{"formula": "α-cristobalite SiO2 (101) with silanol number α_OH = 4.9 nm⁻² (single silanols)", "case": "surface O atom (bonded to Si, and to Nb of the adsorbate; 0.1 Å below the adsorbate-free surface's top heavy atom) beside reacted Nb(NtBu)(NEt2)3 (turned into C16H41N4Nb (with H2 from the slab, on O)), surface coverage 0.61 nm⁻²", "xc": "r2SCAN on r2SCAN+rVV10 geometries", "remark": "other products may be lower", "ground-state Bader charge of O [e]": -1.47, "atoms-in-molecules (AIM) charge on O with the core vacancy present and its charge counted [e]": -0.85}